CsCl-type LiAg (Pm-3m), +1% uniaxial strain along [110]; vdW-DF-C09; density of states within about 0.2 eV of the Fermi energy: 0.288 states/eV per atom; E<sub>strain</sub>: 0.424 meV/atom; applied uniaxial stress (σ > 0 for tension): 0.756 GPa
HfTi4N5 (Immm), at 8 GPa; MACE-MPA-0 (machine-learned potential); volume: 9.8 Å^3/atom